ordered CsI₀.₈Br₀.₂ [I4/m, tetragonal] / DFT-HSE06 / theoretical minimum direct energy gap 4.87 eV / ρ 3.59 g/cm3 / formation energy with respect to competing phases 5 meV per atom